## β-Ga2O3, N_O (site 1 of 3), 1 in 18
PBE results
net spin moment of the cell: 1 μB
largest spin moment on one atom: 0.590 μB

## trigonal VSiC2 (P3m1, trigonal), B_Si (site 2 of 2), 1 in 8
PET-MAD-S 1.6 (machine-learned potential) results
substitution energy: 1.73 eV

## rhombohedral PbMgSeTe (R3m, rhombohedral), Vac_Se[0], 28-atom cell
HSE06@PBE results
calculated widest gap near the Fermi level: 0.988 eV
calculated gap between filled and empty levels: 0.988 eV

## β-tin-type InSb
PBE+D3(BJ) results
density of states within about 0.2 eV of the Fermi level: 0.405 states/eV per atom
mean Fermi velocity: 12.10 10⁵ m/s

## hexagonal VN (P63/mmc, hexagonal)
PBE results
lattice constant a: 2.751 Å
lattice constant c: 10.59 Å
density: 6.215 g/cm³
mean distance to the nearest neighbour: 2.064 Å
shortest distance between two atoms: 2.060 Å
expt.: VN (face-centred cubic, Fm-3m): density 6.13 g/cm³

## rhombohedral MgSnCS(11-20) surface (R3m, rhombohedral), 5.7 Å film
PBE+D3 results
remark: doubtful: it includes the strain energy of another functional's geometry
surface energy: -0.12 J/m2

## gamma-TiAl, Vac_Ti[0], 32-atom cell, Ti-rich
PBE results
defect formation energy: 1.94 eV

## trigonal Pd2AgSn2 (P3m1, trigonal), Pd_Ag[0], 30-atom cell
PBEsol results
density of states within about 0.4 eV of the Fermi level: 0.342 states/eV per atom

## α-Na2MgPb, Vac_Pb[0], 32-atom cell, from the pure elements
r2SCAN results
defect formation energy: 2.63 eV

## ThCd3 (P63/mmc), (0001) surface, 7.3 Å film
PBEsol results
surface energy: 1.10 J/m2

## Sc7AlN8 (Cmmm), neutral Sc vacancy (site 1 of 3), 32-atom cell, from the pure elements
PBE results
remark: doubtful: it includes the strain energy of another functional's geometry
defect formation energy: 9.01 eV

## rhombohedral ordered Ge0.9Sn0.1 (R3m, rhombohedral), Vac_Ge[0] (site 6 of 9), 30-atom cell
PW91 results
density of states within about 0.4 eV of the Fermi level: 0.228 states/eV per atom

## cubic ordered Mg0.5Zn0.5Al2Se4 (F-43m, cubic)
PBEsol results
mean electron mass: 0.19 m_e

## tetragonal CaLaAlO4 (I4mm, tetragonal)
PBEsol+D3(BJ) results
calculated smallest direct gap: 3.331 eV

## Ta4SeS, P substituting for S in a sheet, 1 in 4
PBE results
substitution energy: 0.21 eV

## orthorhombic Ga2AlP3(100) surface (Imm2, orthorhombic), 5.8 Å film
HSE06@PBE results
ionization energy: 5.97 eV